{"formula": "Pd2TiO6", "sg": "P42/mnm", "xc": "HSE06", "calculated direct band gap [eV]": 1.73}
{"formula": "CuPdO2", "sg": "Pmna", "case": "temperature: 300, mass of: Pd, mass: 63.5", "xc": "Boltzmann equation in the hybrid HSE06, with Pd's mass set to 63.5", "remark": "without scattering by spins", "average lattice thermal conductivity at 300 K from the Boltzmann transport equation (HSE06, mass of one element changed) [W/(m K)]": 66.09, "κ_L along the highest-κ_L direction with one element's mass modified (BTE, HSE06, 300 K) [W/(m K)]": 69.85, "lowest directional κ_L at 300 K from the HSE06 phonon Boltzmann transport equation with one element's mass modified [W/(m K)]": 60.20, "κ_L,max/κ_L,min at 300 K (HSE06 phonon BTE, mass of one element altered)": 1.16, "directionally averaged lattice thermal conductivity of the isotopically pure crystal at 300 K from the Boltzmann transport equation using HSE06, with an altered atomic mass for one element [W/(m K)]": 69.12, "a-axis lattice thermal conductivity at 300 K (BTE, HSE06, atomic mass of one element modified) [W/(m K)]": 60.20}
{"formula": "Tc5BeSi2 (technetium beryllium silicide)", "sg": "#140", "case": "(101) facet", "xc": "r²SCAN", "work function [eV]": 4.75}
{"formula": "Hf2Zr5NbN8 (hafnium zirconium niobium nitride)", "sg": "#71", "xc": "r²SCAN", "remark": "the magnetic order is undecided", "maximum local moment m_max [Bohr magnetons]": 0.12, "net magnetization [T]": 0.01, "abs((N_↑ − N_↓)/(N_↑ + N_↓)) at E_F [%]": 2, "lowest energy among non-FM spin configurations, referenced to FM [meV per magnetic atom]": 1}
{"formula": "Co-Be-Al compound Co4Be3Al", "sg": "#229", "xc": "r²SCAN", "ρ [g/cm3]": 6.46, "decomposition energy ΔE_d (compound minus competing phases) [meV atom⁻¹]": 65, "cohesive energy per atom [eV per atom]": 4.44, "density of states at the Fermi level [per eV per atom]": 0.75}
{"formula": "Sn4GeSbI", "sg": "F222", "case": "(012) surface", "xc": "r²SCAN", "surface energy γ [J/m^2]": 0.27}
{"formula": "ordered RbNaSnSbBr0.5Cl0.5", "sg": "#160", "xc": "r²SCAN", "magnetic moment per atom [μB per atom]": 0.00}
{"formula": "SrHfGeO5", "sg": "#15", "case": "temperature: 300", "xc": "HSE06", "phonon thermal conductivity along c at 300 K from Boltzmann transport calculations with the HSE06 hybrid functional [W/(m K)]": 2.48}
{"formula": "Ca2YS3 (calcium yttrium sulfide)", "sg": "#164", "xc": "r²SCAN", "shear modulus G [GPa]": 50, "Young's modulus E [GPa]": 122}
{"formula": "CaPb4Te5 (calcium lead telluride)", "sg": "#139", "case": "wavelength: 850, thickness: 600, diameter: 5, bias: 1.2, gap: HSE06, bands: hse06", "xc": "HSE06, with r2SCAN's spin-orbit correction", "calculated energy gap of the photodiode's absorbing layer [eV]": 0.48}
{"formula": "AlTiO3 (aluminum titanium oxide)", "sg": "#5", "xc": "r2SCAN+U", "bulk elastic modulus [GPa]": 223}
{"formula": "ordered In0.5Ga0.5As0.25P0.75", "sg": "#5", "case": "wavelength: 670, thickness: 2000, diameter: 20, bias: 3, gap: HSE06, bands: semilocal, shift: 0.12", "xc": "a photodiode's simulation (drift-diffusion from r2SCAN and HSE06, with an input set by hand)", "remark": "with an input set by hand", "photodiode cut-off frequency [GHz]": 28.99, "photodiode quantum efficiency (QE) at 670 nm [%]": 95, "product of 3 dB bandwidth and QE [GHz]": 27.58, "saturation current density J_sat [A/cm²]": 4761.8}
{"formula": "Bi5Sn2O12 (bismuth tin oxide)", "sg": "#12", "xc": "r²SCAN", "formation energy from the elements [eV per atom]": -1.39}
{"formula": "CsNi3ScHf2Te6", "sg": "#157", "xc": "r²SCAN", "magnetic moment per atom [μB per atom]": 0.00}
{"formula": "Pb3Ge10Te10S3", "sg": "#146", "case": "temperature: 300", "xc": "Boltzmann equation in PET-MAD, on a structure that the potential relaxed and DFT didn't", "Tr(κ_L)/3 at 300 K (BTE, ML interatomic potential) [W/(m K)]": 0.83, "highest principal lattice thermal conductivity at 300 K from the Peierls–Boltzmann equation with a machine-learned force field [W/(m K)]": 1.00, "Boltzmann-transport lattice thermal conductivity κ_l along the poorest-conducting direction at 300 K from a machine-learned force field [W/(m K)]": 0.49, "max-to-min anisotropy ratio of the phonon thermal conductivity at 300 K from BTE calculations with a machine-learned force field": 2.04, "average isotopically pure lattice thermal conductivity at 300 K (BTE, machine-learning potential) [W/(m K)]": 0.83, "MLIP-BTE average phonon linewidth normalized by frequency at 300 K [%]": 2.73}
{"formula": "ordered Ga0.5Al0.5Te", "sg": "#160", "case": "temperature: 600, bands: hse06, carriers: holes, doping: 19", "xc": "phonons at Γ and the response to a field (r2SCAN+rVV10)", "DC dielectric constant specified in the AMSET settings": 9.3, "ħω_po [meV]": 30}